Computed values

N on O's site with added H near the interface of amorphous HfO2 on amorphous In2O3, 2.3 Å into the amorphous In2O3 from interface 1 by DFT (r2SCAN) (remark: one site in one model; one charge is only metastable; the glass itself may hold the carrier; the passivant doesn't stay bonded at the defect; includes a wider rearrangement of the stack; its depth differs with its charge; the same calculation in HSE06 missed its lab check) -> transition level above valence band of amorphous In2O3 (+6/+5) 1.55 eV, transition level above valence band of amorphous In2O3 (+5/+4) 1.47 eV